First-principles data

## Al2Zn2Se3Te2 (space group P-3m1, no. 164)
vdW-DF3-opt2 results
conduction-band effective mass: 0.28 m_0

## GaAsS4 (space group I-4)
r²SCAN+D4 results
conduction-band effective mass: 0.76 m_0

## Pb6SSeTe4 (space group P3m1, no. 156)
vdW-DF-cx results
remark: doubtful
conduction-band effective mass: 0.14 m_0

## CsHI2 (space group I4/mcm, no. 140)
sX-LDA results
conduction-band effective mass: 0.64 m_0

## MnAu2GeS4 (space group I-4, no. 82)
PBEsol results
remark: doubtful: the gap is so narrow that the bands may be inverted
conduction-band effective mass: 0.08 m_0

## SnSrAuAgCl6 (space group R3, no. 146)
r2SCAN results
conduction-band effective mass: 0.77 m_0

## Al4P3As (space group P-4m2, no. 115)
WC results
conduction-band effective mass: 0.30 m_0

## InYSb2S8 (space group C2/m, no. 12)
HSE06+D3(BJ) results
conduction-band effective mass: 0.49 m_0